Calculated properties

PdSe2 (Pbca), Ru substituting for Pd, 1 in 8 by r²SCAN => substitution energy -0.4 eV
NaCl-type scandium monoselenide, N_Se defect, 1 in 16 by HSE06 (remark: doubtful) => substitution energy -0.1 eV